Calculated properties

Calculations on Cu2Al2SeSTe2 in C2 with r²SCAN (remark: doubtful) yield a static dielectric constant of 9.6.
With GGA-PBEsol, we obtain for In2P2S2SeTe5 in P1, no. 1 (remark: doubtful) a static dielectric constant of 19.5.